chalcopyrite magnesium silicon arsenide (I4̄2d, No. 122), temperature: 300, mass of: Mg, mass: 112.4 / Boltzmann equation in r²SCAN, with Mg's mass set to 112.4 / share of the lattice thermal conductivity that is tunnelling between modes at 300 K by the Boltzmann equation in r2SCAN, with one element's mass changed: 0.96 % / share of the heat-carrying phonons' scattering that is by four-phonon collisions at 300 K by the Boltzmann equation in r2SCAN, with one element's mass changed: 8.3 % / free path beyond which half of the heat is carried at 300 K by the Boltzmann equation in r2SCAN, with one element's mass changed: 254.4 nm / lattice thermal conductivity along a at 300 K by the Boltzmann equation in r2SCAN, with one element's mass changed: 10.78 W/(m K) / lattice thermal conductivity along b at 300 K by the Boltzmann equation in r2SCAN, with one element's mass changed: 10.78 W/(m K) / lattice thermal conductivity along c at 300 K by the Boltzmann equation in r2SCAN, with one element's mass changed: 9.65 W/(m K)